Computed values

Formula  System  Theory  Remark  Bond length of the newly formed C–Mg bond in the product state [Å]
MgF2(110) surface  ligand transfer F* + AlCl(CH3)2 → CH3* + AlFCl(CH3), which hands CH3 to a top Mg atom (originally bonded to 5 F), A = 1.58 nm² per surface cell  r2SCAN+rVV10  the product has a lower form  2.25